Simulation summary

* monoclinic RbTi$_{5}$Se$_{8}$ (C2/m), neutral missing Se atom (site 1 of 4), 28-atom cell: r2SCAN+D3(BJ) DOS near E$_{F}$ (about ±0.4 eV) 0.733 states/eV per atom
* LiTi3O6 (R3), neutral Ti-on-Li antisite, 40-atom cell, from the pure elements: r2SCAN meta-GGA formation enthalpy -0.02 eV
* tetragonal Au$_{3}$Ag$_{2}$ (P4/m), neutral missing Au atom (next to 8 Ag and 4 Au), 30-atom cell: HSE06 hybrid DFT DOS near E$_{F}$ (about ±0.4 eV) 0.229 states/eV per atom
* tetragonal Fe$_{2}$AlB$_{2}$ (P4/mbm), (101) slab, 8.8 Å film: r2SCAN meta-GGA (remark: doubtful) surface energy per unit area 2.87 J m⁻²
* AlB2-type TaB2 (P6/mmm), Br substituting for B, 1 in 16: DFT (PBEsol) ΔE$_{sub}$ 8.75 eV
* Y2ScRh3 (P4/mmm), Cd substituting for Sc, 1 in 4: DFT-LDA DOS near E$_{F}$ (about ±0.4 eV) 0.447 states/eV per atom
* cubic Co$_{11}$PbSi$_{4}$ (Pm$\bar{3}$m): DFT-LDA (remark: doubtful: the cell and its end members may not have kept one structure) mixing energy relative to Co$_{11}$Si$_{5}$ and Co$_{11}$Pb$_{5}$ in the Pm$\bar{3}$m structure 105.5 meV atom⁻¹
* GaAl3B4CN7 (P1), close pair: HISS (remark: doubtful: it includes the strain energy of another functional's geometry) pair interaction energy E$_{int}$ (negative values indicate attraction) -4.538 eV
* tetragonal Y$_{2}$HfGa$_{2}$ (P4/mbm), (100) slab, 14.5 Å film: v2-sregTM electron work function 3.29 eV
* cubic KBaHgSb (F$\bar{4}$3m), neutral missing Ba atom, 32-atom cell: r2SCANh theoretical largest eigenvalue gap in the neighborhood of the Fermi level 0.439 eV
* tetragonal LaIr$_{2}$GeP (P4/nmm), neutral missing P atom, 30-atom cell, from the pure elements: DFT (PBEsol) formation enthalpy 3.49 eV
* trigonal Fe$_{3}$Co$_{2}$Pt (P$\bar{3}$m1), (10$\bar{1}$0) slab, 14.0 Å film: HSE06 hybrid DFT DOS near E$_{F}$ (about ±0.2 eV) 0.257 states/eV per atom, near-E$_{F}$ spin polarization 6.56 %
* orthorhombic YCu$_{2}$Al$_{2}$ (Fmmm): DFT (PBEsol) DOS near E$_{F}$ (about ±0.4 eV) 0.499 states/eV per atom
* tetragonal CaPdRuGe$_{2}$ (I$\bar{4}$m2): DFT (PBEsol) DOS near E$_{F}$ (about ±0.4 eV) 0.409 states/eV per atom
* monoclinic SrSnS$_{2}$ (Cm), (010) slab, 5.9 Å film: MACE-MPA-0 (machine-learned potential) surface energy per unit area 0.19 J m⁻²
* monoclinic Sc$_{2}$Br$_{2}$Cl (C2/m), neutral Sc interstitial, 30-atom cell, from the pure elements: r2SCAN+D3(BJ) formation enthalpy 0.96 eV